Computed values

Q: What does RPBE//rev-vdW-DF2 give for C4* (star) → CCC* + C* on Ru(10-15) (star-C4: three bare carbon atoms around a fourth)?
A: The forward activation barrier from the adsorbed reactant is 0.44 eV.

Q: What does optB88-vdW//rev-vdW-DF2 give for NH2NH(ads) → NHNH(ads) + H(ads) on the Rh(111) surface (remark: the same calculation in rev-vdW-DF2 missed its lab check)?
A: The forward activation barrier from the adsorbed reactant is 1.10 eV.

Task: estimate the RPBE//rev-vdW-DF2 result for MoO(C2H5)Cl3(ads) → MoO(C2H4)Cl3(ads) + H(ads) on the Mo(110) surface (remark: only an estimate, as no saddle converged).
Answer: forward activation barrier from the adsorbed reactant 0.29 eV

Task: estimate the r²SCAN+rVV10//rev-vdW-DF2 result for the elementary step Ir(CH2CHCCH2)* + * → Ir* + CH2CHCCH2* on Ir(211) (remark: the same calculation in rev-vdW-DF2 missed its lab check; the saddle is mainly another motion than the bond's breaking).
Answer: forward activation barrier from the adsorbed reactant 1.05 eV